DFT results

| formula | space group | case | method | remark | result |
|---|---|---|---|---|---|
| cubic Hf2TcIr | Fm-3m, #225 | - | r2SCAN | - | crystal density 15.66 g/cm^3; energy relative to competing phases -88 meV atom⁻¹; cohesion energy 7.45 eV/atom; DOS at the Fermi level 0.15 per eV per atom |
| orthorhombic Ba2ScInO5 | Ima2, #46 | neutral vacancy on the O sublattice | r2SCAN | - | change in total supercell magnetisation on introducing a vacancy 0.00 Bohr magnetons |
| orthorhombic BaRhSn4 | Cmcm, #63 | - | r²SCAN+rVV10 | - | average volume per atom 25.6 Å³/atom |
| NaGeSbO5 | C2/c | (100) surface | band alignment in G0W0 (on r²SCAN's bands) | about 0.8 eV more on a face of like energy | G₀W₀ ionisation potential (IP) 9.21 eV; E_vac − E_CBM (G0W0, most stable face) 4.05 eV |
| monoclinic Mo7SeBr16Cl8 | Cm, #8 | - | r²SCAN+U+rVV10 | - | modulus of rigidity 7 GPa; Young's modulus 17 GPa |
| tetragonal ordered HgGe0.5Si0.5P2 | I-4, #82 | - | G0W0@r²SCAN (with r²SCAN's spin-orbit coupling added) | - | calculated spin-orbit-corrected G0W0 minimum direct gap 1.38 eV; calculated energy difference between the lowest direct and fundamental quasiparticle gaps (G₀W₀ including spin–orbit coupling) 0.00 eV |
| tetragonal AgMg2GaTe4 | I-42m, #121 | Tl replacing Ga | r²SCAN+rVV10, against HSE06's band edges | - | defect acceptor level above the valence band edge 1.95 eV; deepest defect energy level (above the VBM or below the CBM, whichever is closer) 0.23 eV |
| glaserite-type Rb1.5Na0.5RuO4 | - | - | r2SCAN | - | calculated band gap Eg 1.26 eV |